DFT-HSE06 gives Na2BiInSe4 in P2/m, #10 a calculated band gap Eg of 1.27 eV.

LAK predicts that NbW3 in Fm-3m, #225 has a formation energy per atom of -0.02 eV atom⁻¹.